First-principles data

Mn3FeNi6 (P4/mmm); r²SCAN (remark: the magnetic order is undecided); net magnetization: 1.88 μ_B/atom
Li2VTe2 (lithium vanadium telluride) (#166); HSE06+D3; net magnetization: 0.00 μ_B/atom
ordered CdSe0.5S0.5 (#26); r²SCAN; net magnetization: 0.00 μ_B/atom
Sc2Hf4C7 (scandium hafnium carbide) (#139); r²SCAN; net magnetization: 0.00 μ_B/atom